Q: What does HSE06 on r2SCAN geometries give for the recoil ejection of H from the surface of initially bare Si(100), with buckled dimers (p(2×2)), then modified (added HF: 1.7 per nm²) (kick along the outward normal to the H atom, which has 1 H-Si bond to the surface and lies 0.07 Å below the highest atom, 1.18 nm² cell at 0 K) (remark: the same calculation in r2SCAN missed its lab check on differences between elements' cohesive energies)?
A: The rigid dissociation energy for loss of neutral H (no atoms relaxed) is 3.47 eV.

Q: What does r2SCAN+rVV10 on r2SCAN geometries give for the recoil ejection of F from the surface of fluorinated α-Al2O3(0001), with 15.3 bridging F per nm² (kick along the outward normal to the F atom, which has 2 F-Al bonds to the surface and is outermost, 1.37 nm² cell at 0 K) (remark: not checked against measurements)?
A: The rigid dissociation energy for loss of neutral F (no atoms relaxed) is 7.93 eV.

Q: What does RPBE on r2SCAN geometries give for the recoil ejection of O from the surface of pristine monoclinic HfO₂(1̄11) (oxygen at the very top of the slab, attached through 2 O–Hf bonds, recoiling perpendicularly outward, 0 K, 1.31 nm² cell) (remark: not checked against measurements)?
A: The rigid dissociation energy for loss of neutral O (no atoms relaxed) is 9.26 eV.

Q: What does PBEsol on r2SCAN geometries give for the recoil ejection of O from the surface of initially bare TiN(100), then modified (N replaced by O: 5.6 per nm²) (0.71 nm² slab at 0 K, O launched along the outward normal from 0.16 Å below the top atom, 5 bonds to substrate Ti) (remark: not checked against measurements)?
A: The rigid dissociation energy for loss of neutral O (no atoms relaxed) is 8.56 eV.

Task: estimate the HSE06 on r2SCAN geometries result for the recoil ejection of CH3 from the surface of amorphous SiO2 with 2.1 OSiMe3 and 2.1 OH per nm² (recoil group: whole CH₃, direction: outward normal, surface attachment: 1 C-Si bond, depth of group's C below highest atom: 0.92 Å, cell: 1.45 nm², temperature: 0 K) (remark: not checked against measurements; a learned potential made the glass).
Answer: energy to remove a neutral CH₃ fragment to infinity without any relaxation 4.38 eV

Q: What does r2SCAN give for the recoil ejection of SiCl3 from the surface of slab of Si₀.₅Ge₀.₅(100)-(2×1) with each dimer atom capped by a single H and HCl subsequently added at an areal density of 2.4 nm⁻² (recoil group: whole SiCl₃, direction: outward normal, surface attachment: 1 Si-Ge bond, depth of group's Si below highest atom: 1.08 Å, cell: 1.22 nm², temperature: 0 K) (remark: not checked against measurements)?
A: The energy to remove a neutral SiCl₃ fragment to infinity without any relaxation is 2.75 eV.

Q: What does r2SCAN give for the recoil ejection of H from the surface of β-Si3N4(0001) with 6.0 Cl and 6.0 NH per nm² (1.50 nm² slab at 0 K, H launched along the outward normal from 1.01 Å below the top atom, 1 bond to substrate N) (remark: not checked against measurements)?
A: The rigid dissociation energy for loss of neutral H (no atoms relaxed) is 4.99 eV.